Calculated properties

Task: estimate the DFT (PBEsol) result for Mn5Nb6Ru (space group Immm).
Answer: volume 14.2 Å³ per atom